Simulation summary

## Zn3MgS2Se2 [R3m, #160], +1% uniaxial deformation along [0001]
LDA results
theoretical smallest direct gap: 1.255 eV

## CuKO [I4/mmm, #139], (001)-plane biaxial strain: -1.5%
r²SCAN results
remark: without LO-TO splitting
top optical phonon: 622 cm-1